DFT results

According to DFT-PBE, Pd3TeO6 in R3 (remark: doubtful: it includes the strain energy of another functional's geometry) has a formation energy per atom of -0.31 eV atom⁻¹.